First-principles data

When C13H28N2O13 (P1) is calculated with r2SCAN+rVV10, the electrons per atom (filled shells, C 2p) is 2.5, the band centre from the valence band top (filled shells, C 2p) is -5.51 eV, the electrons per atom (filled shells, H 1s) is 0.6, the band centre from the valence band top (filled shells, H 1s) is -5.72 eV, the electrons per atom (filled shells, O 2p) is 4.7 and the band centre from the valence band top (filled shells, O 2p) is -3.61 eV.